{"formula": "YWN3", "sg": "R3c", "case": "holes", "xc": "HSE06+SOC", "thermopower at 300 K for a doping level of 1e+18 cm⁻³ [uV/K]": 676, "thermopower at 300 K for a doping level of 1e+19 cm⁻³ [uV/K]": 479, "thermopower at 300 K for a doping level of 1e+20 cm⁻³ [uV/K]": 287, "thermopower at 300 K for a doping level of 1e+21 cm⁻³ [uV/K]": 129}
{"formula": "BiIrZr", "sg": "F-43m", "xc": "r²SCAN+SOC", "remark": "The undoped crystal's own electrons and holes change the coefficient by 10 μV/K or more up to 10¹⁸ per cm³ at 600 K and up to 10¹⁹ at 900 K, and the second set's often at heavier doping and lower temperature too. Those values, of which some even have their sign reversed, hang on the gap, and on giving electrons and holes the same relaxation time. HSE06 gives these bands a gap of 0.77 eV", "S_undoped(300 K) with DOS scattering [uV/K]": -682, "S_undoped(600 K) with DOS scattering [uV/K]": -333, "S_undoped(900 K) with DOS scattering [uV/K]": -216}
{"formula": "Sr3Al2As4", "sg": "C2/c", "xc": "r²SCAN+rVV10", "average phonon frequency of the Sr atoms [1/cm]": 109, "average phonon frequency of the Al atoms [1/cm]": 281, "average phonon frequency of the As atoms [1/cm]": 150}
{"formula": "FeLaTeO6", "sg": "P-31c", "xc": "r²SCAN+U", "net magnetization [μB/atom]": 0.00}
{"formula": "Cr8GaZn3S16", "sg": "R3m", "case": "at 600 K", "xc": "r2SCAN meta-GGA", "remark": "metallic, and in good metals electrons carry most of the heat; the lattice part leaves out scattering by electrons, so may be too high", "phonon thermal conductivity [W/(m·K)]": 8.2, "phonon thermal conductivity of the isotopically pure crystal [W/(m·K)]": 8.2, "lattice contribution to the thermal conductivity with 100 nm grains [W/(m·K)]": 4.7, "phonon thermal diffusivity [mm²/s]": 3.6, "isochoric heat capacity Cv [MJ/(m³ K)]": 2.24, "heat-capacity-weighted anharmonic linewidth-to-frequency ratio in percent": 1.5}
{"formula": "Ga2NiSe4", "sg": "P-3m1", "case": "at 600 K", "xc": "r²SCAN+rVV10", "median group velocity of heat-carrying phonons along the direction of lowest thermal conductivity [km/s]": 1.3, "median phonon scattering time for heat-carrying modes in the direction of poorest heat conduction [ps]": 75}
{"formula": "InGaN2", "sg": "I-42d", "case": "electrons", "xc": "HSE06+SOC", "thermopower at 900 K for a doping level of 1e+18 cm⁻³ [uV/K]": -380, "thermopower at 900 K for a doping level of 1e+19 cm⁻³ [uV/K]": -194, "thermopower at 900 K for a doping level of 1e+20 cm⁻³ [uV/K]": -67}
{"formula": "layered double perovskite CdCs4Sb2Cl12", "case": "electrons", "xc": "r²SCAN+SOC", "thermopower at 300 K for a doping level of 1e+18 cm⁻³ [uV/K]": -510, "thermopower at 300 K for a doping level of 1e+19 cm⁻³ [uV/K]": -314, "thermopower at 300 K for a doping level of 1e+20 cm⁻³ [uV/K]": -136, "thermopower at 300 K for a doping level of 1e+21 cm⁻³ [uV/K]": -16}
{"formula": "UNd3O6Cl3", "sg": "P63/m", "xc": "r2SCAN meta-GGA", "remark": "without LO-TO splitting", "highest optical phonon frequency at Γ [1/cm]": 713}
{"formula": "Cs3NaMo2O8", "sg": "P-3m1", "xc": "r2SCAN meta-GGA", "vibrational free energy F_vib at T = 50 K [meV per atom]": 53, "vibrational free energy F_vib at T = 100 K [meV per atom]": 48, "vibrational free energy F_vib at T = 200 K [meV per atom]": 27, "vibrational free energy F_vib at T = 298 K [meV per atom]": -2, "vibrational free energy F_vib at T = 600 K [meV per atom]": -130, "vibrational free energy F_vib at T = 1000 K [meV per atom]": -355}
{"formula": "SrAt2", "sg": "P-3m1", "xc": "r²SCAN+rVV10", "average phonon frequency of the Sr atoms [1/cm]": 103, "average phonon frequency of the At atoms [1/cm]": 50}
{"formula": "SrCo2Al9", "sg": "P6/mmm", "xc": "r2SCAN meta-GGA", "remark": "without LO-TO splitting", "highest optical phonon frequency at Γ [1/cm]": 473}
{"formula": "HfFeRuSi", "sg": "F-43m", "xc": "r2SCAN meta-GGA", "remark": "signs depend on the cell's orientation", "e14 component of the piezoelectric stress tensor [C/m2]": 0.28}
{"formula": "BaAg2Te2", "sg": "Pnma", "xc": "r²SCAN+rVV10", "relative change in cell parameter a (%) for a relative volume change of 1%": 0.42, "Δb/b (%) per 1% ΔV/V": 0.28, "Δc/c (%) per 1% ΔV/V": 0.30}
{"formula": "SmRbS2", "sg": "R-3m", "xc": "r²SCAN+rVV10", "shortest Sm–S distance [Å]": 2.82, "shortest Rb–S distance [Å]": 3.32}
{"formula": "PdSe", "sg": "P42/m", "case": "at 600 K", "xc": "r2SCAN meta-GGA", "phonon thermal conductivity [W/(m·K)]": 4.2, "phonon thermal conductivity of the isotopically pure crystal [W/(m·K)]": 4.3, "lattice contribution to the thermal conductivity with 100 nm grains [W/(m·K)]": 2.7, "phonon thermal diffusivity [mm²/s]": 2.1, "isochoric heat capacity Cv [MJ/(m³ K)]": 2.03, "heat-capacity-weighted anharmonic linewidth-to-frequency ratio in percent": 1.6}
{"formula": "C15 Laves phase V2Ta", "xc": "r2SCAN meta-GGA", "average phonon frequency of the Ta atoms [1/cm]": 125, "average phonon frequency of the V atoms [1/cm]": 218}
{"formula": "AlCsF4", "sg": "P-62m", "xc": "r2SCAN meta-GGA", "remark": "without LO-TO splitting", "highest optical phonon frequency at Γ [1/cm]": 695}
{"formula": "YScO3", "sg": "Pnma", "xc": "r2SCAN meta-GGA", "specific heat c at T = 300 K [kJ/(kg K)]": 0.547}
{"formula": "Nb3NaO8", "sg": "Ibam", "xc": "r2SCAN meta-GGA", "energy above the ground-state hull [meV per atom]": 13, "cohesive energy of the solid [eV atom⁻¹]": 6.43, "density ρ [g cm⁻³]": 5.33}
{"formula": "SrCa3Si2", "sg": "Pmc21", "case": "at 600 K", "xc": "r2SCAN meta-GGA", "frequency ω at which the normalized cumulative κL of 100 nm grains reaches 50% [1/cm]": 54, "frequency ω at which the normalized cumulative κL of 100 nm grains reaches 90% [1/cm]": 185}
{"formula": "Hf2Y2O7 pyrochlore", "xc": "r2SCAN meta-GGA", "ε(0)": 35.9}
{"formula": "CdHgSe2", "sg": "Cm", "xc": "HSE06+SOC", "intrinsic Seebeck coefficient at 300 K [uV/K]": -745, "intrinsic Seebeck coefficient at 600 K [uV/K]": -362, "intrinsic Seebeck coefficient at 900 K [uV/K]": -236}
{"formula": "SrY2Se3", "sg": "P-3m1", "xc": "r2SCAN meta-GGA", "electrical resistivity along the a axis at 300 K [μΩ-cm]": 56, "electrical resistivity along the c axis at 300 K [μΩ-cm]": 210}